Computed values

r²SCAN run on NaAlSi₆O(CN₂)₄N₆ (P2₁, No. 4), (10-1) slab finished: surface energy = 1.23 J/m2
r²SCAN run on TlBaYSi₃O₉ (P-1, No. 2), (010) slab finished: surface energy = 0.32 J/m2